First-principles data

KSmSe2 (R-3m), (10-14) slab; band alignment in G0W0 (on r2SCAN's bands) (remark: 4f levels left out); G0W0 ionization potential 6.01 eV; electron affinity from one-shot GW 2.57 eV; CBM energy above the H⁺/H₂ redox level at pH 7 (G₀W₀) 1.46 eV; G0W0 driving force for oxygen evolution at pH 7 0.75 eV; G₀W₀ minimum band-edge margin for overall water splitting at neutral pH on the lowest-energy surface 0.75 eV
Li2Cd3O4 (R-3m), (10-17) slab, against: water; G₀W₀@r2SCAN, with the vacuum from r2SCAN; G0W0 ionization potential 5.70 eV; electron affinity from one-shot GW 3.64 eV
ordered Ga0.5Al0.5Sb (I-42d), (110) slab; band alignment in G0W0 (on r2SCAN's bands); G0W0 ionization potential 5.46 eV; EA (G0W0, most stable surface) 3.90 eV
Pr(CN2)F (Cmcm), (010) slab, atoms: as cut; band alignment in G0W0 (on r2SCAN's bands) (remark: 4f levels left out); G0W0 ionization potential 8.96 eV; electron affinity from one-shot GW 3.82 eV
InSbSe (Pm), (001) slab; band alignment in G0W0 (on r2SCAN's bands); G0W0 ionization potential 5.94 eV; EA (G0W0, most stable surface) 4.41 eV
ZrSnO4 (Cmmm), (100) slab; band alignment in G0W0 (on r2SCAN's bands); G0W0 ionization potential 8.92 eV; electron affinity from one-shot GW 4.51 eV
Sr3Ga2O6 (P21), (100) surface; band alignment in G0W0 (on r2SCAN's bands) (remark: from the mean of two faces 0.7 eV apart); G0W0 ionization potential 5.96 eV; EA (G0W0, most stable surface) 0.36 eV
K2NiF4-type barium orthostannate, (001) slab; band alignment in G0W0 (on r2SCAN's bands); G0W0 ionization potential 5.26 eV; EA (G0W0, most stable surface) 0.34 eV
Na5TlF8 (Immm), (001) slab; band alignment in G0W0 (on r2SCAN's bands); G0W0 ionization potential 10.02 eV; electron affinity from one-shot GW 2.20 eV
BaCdSbF (P4/nmm), (102) slab; band alignment in G0W0 (on r2SCAN's bands); G0W0 ionization potential 4.23 eV; EA (G0W0, most stable surface) 3.16 eV
Li2MgSiSe4 (Pmn21), (010) slab; band alignment in G0W0 (on r2SCAN's bands); G0W0 ionization potential 7.16 eV; electron affinity from one-shot GW 2.72 eV
YSc3O6 (Ia-3), (111) surface; band alignment in G0W0 (on r2SCAN's bands); G0W0 ionization potential 7.61 eV; EA (G0W0, most stable surface) 1.35 eV